First-principles data

PBEsol run on tetragonal CuIn3P2Te2 (space group P-4m2, tetragonal) finished: C44 = 33.65 GPa, polycrystalline Poisson's ratio ν (Hill average) = 0.311, polycrystalline longitudinal elastic wave velocity v_l = 4.081 km/s, transverse acoustic velocity v_T in polycrystalline form = 2.139 km/s, Debye temperature from elastic constants = 236.1 K